DFT results

As dangling bond (backed by two Ga and one In) with Se in place of the As near the interface of Al2O3 on In0.5Ga0.5As(110), depth 0.6 Å in In<sub>0.5</sub>Ga<sub>0.5</sub>As from interface 1, upper In<sub>0.5</sub>Ga<sub>0.5</sub>As(110)/Al<sub>2</sub>O<sub>3</sub> interface by HISS (remark: one site in one model; the defect moves or rebonds away from this site; not checked against measurements) -> passivation reaction energy (negative if exothermic) exchanging atoms with trigonal Se and grey As (Fermi level at mid-gap of In0.5Ga0.5As) -0.74 eV